formula, symmetry, method, result
Ce(H2PO2)3·H2O, P-1, r²SCAN+rVV10, separation of the two highest valence bands in the VBM spin channel 0.00 eV
K2ScPuS4, P2/m, HSE, calculated smallest valence-to-conduction band separation at the same k-point 2.26 eV
intermetallic Sc3Hf2, C2/c, r²SCAN, density of states at the Fermi energy 1.34 per eV per atom
CaMn4Se8, R-3m, r²SCAN, formation energy from the elements -0.91 eV per atom
BaLaCrTiO6, F-43m, r²SCAN+U, nearest-neighbour bond length d(Ti–O) 1.96 Å; nearest-neighbour bond length d(Cr–O) 1.98 Å; nearest-neighbour bond length d(Ba–O) 2.79 Å; nearest-neighbour bond length d(La–O) 2.79 Å
LaIrGa5, P4/mmm, r²SCAN, maximum ρλ over the transport axes 26.6 ×10⁻¹⁶ Ω m²
Y3PS6, Cmc21, r²SCAN, calculated smallest valence-to-conduction band separation at the same k-point 2.04 eV
Co3Mn3Sn2O16, Cm, r²SCAN+U, Co spin moment magnitude (with SOC) 0.94 μB; Mn spin moment magnitude (with SOC) 2.62 μB
strontium calcium manganese selenide SrCaMnSe3, Pnma, r²SCAN+rVV10, formation energy from the elements -1.82 eV per atom
copper zinc iron oxide Cu3ZnFe4O12, Im-3, r²SCAN+U, average Bader volume of Cu 8.8 Å³; average Bader volume of Zn 10.4 Å³; average Bader volume of Fe 7.1 Å³; average Bader volume of O 10.8 Å³
intermetallic Hf2MnAu, P4/mmm, r²SCAN, Hf 5d electron count per atom (filled states) 3.1; barycentre of the filled part of the Hf 5d band referenced to the Fermi energy -2.31 eV; Mn 3d electron count per atom (filled states) 5.7; barycentre of the filled part of the Mn 3d band referenced to the Fermi energy -2.46 eV; Au 5d electron count per atom (filled states) 9.5; barycentre of the filled part of the Au 5d band referenced to the Fermi energy -5.45 eV
niobium(V) oxynitride, C2/m, r²SCAN, nearest-neighbour bond length d(Nb–O) 1.91 Å; nearest-neighbour bond length d(Nb–N) 1.97 Å